Calculated properties

Q: What does r2SCAN give for Hf2MoN3 (space group P-3m1) (+2.4% biaxial strain in the (0001) plane, other dimensions held)?
A: The mean NN distance is 2.227 Å, the d_min(N–first shell) is 2.184 Å and the distance from N to its farthest first-shell neighbor is 2.344 Å.

Task: estimate the AM05 result for Co3Fe (space group Pm-3m, #221).
Answer: net magnetization 1.8 μ_B/atom

Task: estimate the PBE result for SnBaO2S (space group P4/mmm, #123).
Answer: N(E_F) 0.146 states/eV per atom

Task: estimate the r2SCAN result for Mg2CaN2 (space group P-3m1, #164).
Answer: hole effective mass m_h* harmonically averaged over directions 0.585 mₑ, modulus of rigidity (Hill average) 83.66 GPa, VRH Young's modulus 201.0 GPa, elastic stiffness c11 232.1 GPa and elastic stiffness c12 64.83 GPa

Task: estimate the SCAN result for ordered Ga0.75Al0.25As (space group Pm, #6) (+3% shear strain between [001] and [100]).
Answer: calculated direct band gap 0.622 eV
When Ga0.75Al0.25As (alloy, F-43m) is measured, the band gap is 1.81 eV (film, 300 K, direct, reflectivity).

Q: What does rVV10 give for PdHfS4 (space group P2/m, #10)?
A: The bulk modulus B_0 is 41 GPa.

Task: estimate the PBE+D3 result for CuNa2F4 (space group P2_1/c, #14).
Answer: maximum local spin moment 0.761 μB

Task: estimate the PBEsol result for Mo2CrTi3N6 (space group P-6, #174) (+1.5% biaxial strain in the (0001) plane).
Answer: density of states within about 0.4 eV of the Fermi energy 0.319 states/eV per atom, spin polarization around the Fermi energy 23.06 %, maximum local spin moment 0.598 μB, E_strain 8.339 meV atom⁻¹ and avg. in-plane stress (+ = tension) 9.035 GPa

Q: What does GLLB-SC give for ordered W0.5Mo0.5Te2 (space group P-6m2, #187) (-2.4% biaxial strain in the (0001) plane, other dimensions held)?
A: The calculated direct band gap is 1.344 eV.

Q: What does LDA give for ScMgS2I (space group I-4m2, #119) (on the lattice of MgScSe2I)?
A: The lowest optical phonon frequency at Γ (imaginary shown as negative) is 11.47 1/cm.

Task: estimate the HSE06@PBE result for cubic perovskite ZrPbO3 (started as Pmmm).
Answer: calculated energy gap 3.5 eV

Task: estimate the rev-vdW-DF2 result for ordered WS1.75Se0.25 (space group Pm, #6) (+0.5% uniaxial strain along [010]).
Answer: calculated direct band gap 1.372 eV

Q: What does r2SCAN+rVV10 give for SnCdSe2 (space group P4mm, #99)?
A: The V/N is 27 Å³/atom.

Task: estimate the PET-OMAD-S (machine-learned potential) result for Rb2SeBr6 (space group Fm-3m, #225).
Answer: formation energy per atom -1.1 eV per atom

Task: estimate the PET-OMat-S (machine-learned potential) result for ordered AlP0.5As0.5 (space group R3m, #160).
Answer: modulus of rigidity (Hill average) 42.86 GPa, VRH Young's modulus 107.8 GPa, elastic stiffness c11 138.7 GPa, elastic stiffness c12 45.43 GPa, elastic stiffness c13 36.92 GPa and elastic stiffness c33 149.8 GPa

Task: estimate the PET-OMat-S (machine-learned potential) result for rock-salt ScP.
Answer: bulk modulus B_0 91 GPa

Q: What does PET-OMAD-S (machine-learned potential) give for ordered HgSe0.25Te0.75 (space group R3m, #160)?
A: The V/N is 33 Å³/atom.

Task: estimate the PBEsol result for ordered Hg0.5Zn0.5O (space group P3m1, #156).
Answer: crystal density 8.732 g/cm³, mean NN distance 2.007 Å, length of lattice vector a 3.324 Å, c 5.921 Å and mean Hg-site bond distance (CN = 4) 2.243 Å

Q: What does PBE give for ordered Hf0.75Zr0.25 (space group Pmm2, #25) (+2.4% biaxial strain in the (010) plane)?
A: The density of states within about 0.2 eV of the Fermi energy is 0.788 states/eV per atom and the average v_F is 3.536 10⁵ m/s.

Task: estimate the PBE result for PdPtTe2Se2 (space group Pm, #6) (at 1 GPa).
Answer: V/N 23 Å³/atom

Q: What does LAK give for ordered Sn0.125Si0.875 (space group R3m, #160)?
A: The calculated direct band gap is 0.952 eV.

Task: estimate the optB86b-vdW result for a nanosheet of MoSe2.
Answer: lowest optical phonon frequency at Γ (imaginary shown as negative) 164.1 1/cm

Task: estimate the HSE03 result for ordered CuCl0.25I0.75 (space group Cm, #8) (at 1 GPa).
Answer: calculated direct band gap 2.102 eV

Task: estimate the PBE result for Zn2NiPd (space group P4/mmm, #123) (+0.8% uniaxial strain along [110]).
Answer: V/N 13 Å³/atom

Q: What does rSCAN give for ordered SnSe0.2Te0.8 (space group C2/m, #12) (remark: doubtful: so small a gap may close between the k-points)?
A: The calculated energy gap is 0.1 eV.

Q: What does PBE give for FeSi-type RuSi (space group P2_13, #198) (+1.5% uniaxial strain along [111])?
A: The V/N is 13 Å³/atom.

Q: What does RPBE give for PdCoFe2 (space group P4/mmm, #123) (+0.8% uniaxial strain along [100])?
A: The V/N is 13 Å³/atom.

Task: estimate the HSE06@PBE result for SnZrHfSe6 (space group P3m1, #156).
Answer: calculated energy gap 1.0 eV

Q: What does SCAN give for GaFeO3 (space group R3c) (on the lattice of InFeO3)?
A: The maximum local spin moment is 4.149 μB.
When unstrained GaFeO3 (Pc2_1n, Pna21) is measured, the ordered moment is 3.9 μB (for Fe, Fe1 site).

Q: What does PBE give for RhAl3N (space group Pm-3m, #221) (on the lattice of Fe3RhN)?
A: The bulk modulus B_0 is 225 GPa.

Task: estimate the PBE+D3 result for Cd3P2 (space group Pn-3m, #224).
Answer: formation energy per atom 0.2 eV per atom
As measured, Cd3P2 (P42/nmc) has a formation enthalpy of -24 kcal/mol.

Q: What does PET-OMat-S (machine-learned potential) give for WTa5C6 (space group C2/m, #12)?
A: The formation energy per atom is -0.5 eV per atom.